Formula	Space group	System	Theory	Remark	Energy of formation [eV]
Fe2MnNi6Pd3	Pm, monoclinic	neutral Fe-on-Pd antisite defect (next to 2 Fe, 2 Mn, 6 Ni and 2 Pd), 24-atom cell, from the pure elements	r2SCAN	doubtful: it includes the strain energy of another functional's geometry	0.25
C2TiW	P-6m2, hexagonal	neutral Ti-on-W antisite defect, 32-atom cell, from the pure elements	PBEsol	doubtful	-1.19
cubic spinel cadmium indium oxide	-	neutral Cd vacancy, 28-atom cell, from the pure elements	r2SCAN	doubtful: it includes the strain energy of another functional's geometry	6.01
MoS2 (moly disulfide)	-	neutral Mo vacancy in a sheet, under +1.5% of biaxial strain in its plane, 36-atom cell, S-rich	LDA	-	4.56
ordered In0.5Al0.5N	Pmn21, orthorhombic	neutral Al-on-In antisite defect, 32-atom cell, from the pure elements	LDA	-	-3.10
galena (PbS)	Fm-3m	neutral Li interstitial, 32-atom cell, Pb-rich	LDA	doubtful: it includes the strain energy of another functional's geometry	-0.79
ordered Hf0.75Ti0.25N	Pm-3m, cubic	neutral H interstitial defect, 32-atom cell, from the pure elements	PBE	-	1.61
6H-carborundum	P63mc, hexagonal	neutral C vacancy (site 1 of 3), 48-atom cell, C-rich	revPBE	doubtful: it includes the strain energy of another functional's geometry	4.08
MgAl2O4 spinel	Fd-3m	neutral Mg vacancy, 28-atom cell, from the pure elements	r2SCAN	-	9.28
ordered W0.25Mo0.75Te2	P-6m2, hexagonal	neutral Te vacancy (site 2 of 4), 36-atom cell, from the pure elements	r2SCAN	doubtful: it includes the strain energy of another functional's geometry	1.91
ordered In0.75Ga0.25Se0.5S0.5	P3m1, trigonal	neutral In vacancy (site 2 of 3), under +1.5% of biaxial strain in the (0001) plane, 32-atom cell, from the pure elements	MACE-MPA-0 (machine-learned potential)	doubtful: it includes the strain energy of another functional's geometry	1.48
TiSb2 (titanium diantimonide)	I4/mcm, tetragonal	neutral native Ti interstitial, 24-atom cell, Ti-rich	SCAN	doubtful: it includes the strain energy of another functional's geometry	2.60
CHfOTi	R3m, rhombohedral	neutral Ti-on-Hf antisite defect, 28-atom cell, from the pure elements	PET-OMat-S (machine-learned potential)	-	-0.04
Sr2SeS	P4/nmm	neutral S vacancy (site 1 of 2), 32-atom cell, from the pure elements	MACE-MPA-0 (machine-learned potential)	-	4.90
ordered Hf0.5Ti0.5N	P4/mmm, tetragonal	neutral N vacancy (next to 2 Hf and 4 Ti), 32-atom cell, from the pure elements	PBEsol	-	3.04
Fe7Ru	Im-3m, cubic	neutral Ru vacancy, 32-atom cell, Ru-rich	MACE-MPA-0 (machine-learned potential)	-	1.65
ordered HfSnS3.5Te0.5	Cm, monoclinic	neutral native Te interstitial, 24-atom cell, from the pure elements	LDA	doubtful: it includes the strain energy of another functional's geometry	0.08
Cd2Zn3S3Te2	R3m	neutral S vacancy (site 2 of 3), 30-atom cell, from the pure elements	r2SCAN+D3(BJ)-ATM	doubtful: it includes the strain energy of another functional's geometry	3.60
GeMoSi5W2	Cm, monoclinic	neutral Ge-on-Si antisite defect (next to 3 Mo, 5 Si and 2 W), 27-atom cell, from the pure elements	PBEsol	doubtful: it includes the strain energy of another functional's geometry	0.59
KLi4NbO5	P-1, triclinic	neutral O vacancy (site 4 of 5), 44-atom cell, from the pure elements	MACE-MPA-0 (machine-learned potential)	-	5.47
ordered W0.5Mo0.5N	P63/mmc, hexagonal	neutral O interstitial defect, 32-atom cell, from the pure elements	PBEsol	-	2.74
MoP (molybdenum monophosphide)	P3m1, trigonal	neutral Mo vacancy, under +2.4% of biaxial strain in the (0001) plane, 36-atom cell, P-rich	PBEsol	-	1.01
tetragonal rutile vanadium(IV) oxide	-	neutral O vacancy, 24-atom cell, O-rich	LDA	-	4.38
ordered Sc0.25Al0.75N	Pm-3m, cubic	neutral N vacancy (next to 4 Al and 2 Sc), 32-atom cell, from the pure elements	r2SCAN	-	4.77